{"compound": "amorphous InGaZnO4 (cooled at 270 K/ps)", "system": "Ga atom (bonded to 4 O at 1.83 to 1.88 Å), defect-free, quenched sample 3", "method": "r²SCAN with semicore states", "remark": "such values missed their lab check; a learned potential made the glass", "nuclear quadrupole coupling constant C_Q of ⁷¹Ga [MHz]": 15.4}
{"compound": "gaseous Ge(OEt)⁻", "system": "triplet, anion of: ethoxogermanium", "method": "B2GP-PLYP-D3(BJ)//ωB97X-D3(BJ)", "remark": "the singlet is spin-contaminated, so the true gap is probably about twice this", "singlet–triplet splitting ΔEST (singlet minus triplet, no ZPE) [eV]": 0.20}
{"compound": "(2×2)-O/Ru(0001) (0.25 ML, hcp hollow)", "system": "S atom (bonded to H and C, and to Ru of the surface; donating an H bond to O) of intact adsorbed EtSH, adsorbed at an areal density of 0.99/nm²", "method": "RPBE ΔSCF on r²SCAN+rVV10 geometries", "remark": "not checked against measurements", "core-level S 2p3/2 binding-energy shift (relative to S bonded to H and C in gaseous EtSH, after adding the adsorbate-free surface's work function) [eV]": -0.84}
{"compound": "Mo5Si3", "space_group": "I4/mcm", "system": "Mo-Si divacancy", "method": "RPBE", "remark": "the same calculation in r2SCAN missed its lab check on diffusion in compounds; a lower path may exist", "activation energy for migration within the ab plane [eV]": 2.80, "Ea for diffusion in the a–b plane, formation energy included, stoichiometric material at 300 °C [eV]": 5.12, "in-plane (basal) migration barrier Em (reference: lowest metastable intermediate on the path) [eV]": 1.82, "migration energy Em (∥ c) [eV]": 1.87, "Ea of diffusion along [001], formation energy included, stoichiometric material at 300 °C [eV]": 4.19}
{"compound": "gas-phase ion-pair formation e⁻ + FeMe → Fe⁺ + CH3⁻ + e⁻", "method": "B2GP-PLYP-D3(BJ)//ωB97X-D3(BJ)", "remark": "not checked against measurements; spin-contaminated; a ground state's spin is unsure", "thermochemical threshold at 0 K [eV]": 9.30}
{"compound": "COS adsorbed on the hydroxylated α-Al2O3 (0001) surface (15.3 bridging OH nm⁻²)", "system": "molecularly adsorbed at 0.73 per nm²", "method": "r²SCAN+rVV10", "Bader charge on the adsorbate (net, positive for electron loss) [e]": 0.01, "ΔE_vac on adsorption [eV]": -0.04}
{"compound": "borosilicate glass with an atomic ratio B:Si = 4:15 (modeled as Si30B8O72)", "system": "reaction B-O + NH3 → B-NH2 + H-O of one molecule with one B-O bond, single site picked for low TS energy, d(B–O) = 1.36 Å, attacked B coordination 3 O, leaving O coordination 1 B + 1 Si, ∠B–O–Si = 141°", "method": "PBE0-D3(BJ) on r²SCAN+rVV10 geometries", "remark": "the same calculation in r2SCAN+rVV10 missed its lab check on reaction energies; the glass is a bond-switching model", "ΔrE relative to the infinitely separated molecule and glass, negative if exoergic [eV]": -0.30}
{"compound": "6-atom Ru cluster on the Mo(110) surface", "system": "unreacted with the surface", "method": "DFT (PBEsol)", "remark": "the same calculation in r2SCAN+rVV10 missed its lab check", "energy of the heaped or upright form less the flat-lying form [eV]": 1.55}
{"compound": "transition state of the gas-phase ligand exchange Pt(MeCp)(CH3)3 + AlH3 → PtH(MeCp)(CH3)2 + AlH2(CH3)", "system": "step 1 of 2 along the singlet reaction coordinate", "method": "ωB97X-D3(BJ)", "Pt-C internuclear distance for the bond broken in going from reactants to products [Å]": 2.12, "platinum-carbon bond order from Mayer analysis for the bond that the reaction breaks": 0.78, "Al-H internuclear distance for the bond broken in going from reactants to products [Å]": 1.59, "aluminum-hydrogen bond order from Mayer analysis for the bond that the reaction breaks": 0.78, "r(Pt–H) for the bond made in the reaction [Å]": 2.39, "platinum-hydrogen bond order from Mayer analysis for the bond that the reaction forms": 0.12}
{"compound": "an O vacancy near the interface of amorphous Al2O3 on amorphous In3GaZn2O8", "system": "5.2 Å into the amorphous In3GaZn2O8 from interface 2, at a site bonded to 2 In + 2 Zn", "method": "HSE06 hybrid DFT", "remark": "one site in one model; a metastable level; the glass itself may hold the carrier; this method missed its lab check; includes rebonding", "vertical transition level relative to the a-In3GaZn2O8 valence band maximum, q = +1 → 0 [eV]": 2.65, "lattice relaxation energy following the vertical +1 → 0 transition [eV]": 0.83, "vertical transition level relative to the a-In3GaZn2O8 valence band maximum, q = 0 → +1 [eV]": 0.73, "lattice relaxation energy following the vertical 0 → +1 transition [eV]": 1.10, "configuration-coordinate difference ΔQ between the +1 and 0 charge states [amu^½ Å]": 8.2}
{"compound": "unsupported (010) nanosheet comprising 6 cationic layers of m-ZrO2 (P21/c)", "system": "1 O per face in a 27 Å² surface unit cell, each replaced with 2 F", "method": "one-shot HSE06 on r²SCAN+rVV10 orbitals and geometries", "remark": "not checked against measurements; the k-mesh can miss a band edge", "bulk-referenced electron affinity (average of the two surfaces) [eV]": 3.67}
{"compound": "the gas-phase dissociative ionization e⁻ + N(OH) → N + OH⁺ + 2 e⁻", "method": "r²SCAN-D4//ωB97X-D3(BJ)", "remark": "not checked against measurements", "thermochemical threshold at 0 K [eV]": 16.18}